Calculated properties

Task: estimate the r2SCAN result for YMg3Cu8 in R3m.
Answer: reflectance (450 nm) 53 %, reflectance (550 nm) 69 %, reflectance (633 nm) 72 % and reflectance (650 nm) 73 %